| Compound | Symmetry | Case | Functional | Remark | Result | experiment |
|---|---|---|---|---|---|---|
| AuRh2Zr | P4/mmm | - | PBEsol | - | formation energy -0.70 eV/atom | - |
| FH2K2Na | Cmcm | - | r2SCAN+D4 | - | static dielectric constant 21.6 | - |
| Mn2NbV | Fm-3m | - | LDA | doubtful | mean Fermi velocity 3.536 10⁵ m/s | - |
| Ni2Si2Zr | I4/mmm | under an applied pressure of 7.5 GPa | PBEsol | - | bulk modulus 217 GPa | - |
| Br2I2MoO | C2/m | - | LDA | - | lowest optical phonon at the zone centre (negative if imaginary) 57.47 cm⁻¹ | - |
| zirconium monoboride | Cmcm | - | PBEsol | - | volume 13.2 Å³/atom | - |
| bixbyite In2O3 | Ia-3 | - | WC | - | calculated band gap 1.00 eV | band gap = 2.7 eV (bixbyite, indirect, from optical absorption, approximate) |
| C2CaN2SSe | P-1 | - | optB88-vdW | - | electron effective mass 1.06 m_e | - |
| MoTaW2 | P2/m | - | SevenNet-0 (machine-learned potential) | - | lowest optical phonon at the zone centre (negative if imaginary) 74.84 cm⁻¹ | - |
| InKO6Si2 | C2/c | - | AK13 | - | electron effective mass 0.60 m_e | - |
| Hg3S5Se3Zn5 | P3m1 | +2.4% biaxial strain parallel to (0001), zero out-of-plane strain | PBEsol | - | calculated band gap 0.00 eV | - |
| SrLaBiS | R3m | - | SevenNet-0 (machine-learned potential) | - | elastic constant C44 24.48 GPa; Poisson's ratio (Hill average) 0.348; longitudinal speed of sound in a polycrystal 3.337 km/s; transverse speed of sound in a polycrystal 1.613 km/s; elastic Debye temperature 168.8 K | - |
| CrMgO2 | P4/mmm | - | HSE06 | not the ground state; doubtful: it relaxed to a cell whose proportions differ from the given one's by over 8% | magnetic moment 1.00 μB/atom | - |
| Rb4IrO4 | C2/m | - | r2SCAN | doubtful | electron effective mass 4.01 m_e | - |
| Ag2MgS4Sb | I-42m | - | PBEsol | - | bulk modulus 58 GPa | - |
| I5PRb2 | I4mm | - | HISS | - | volume 45.1 Å³/atom | - |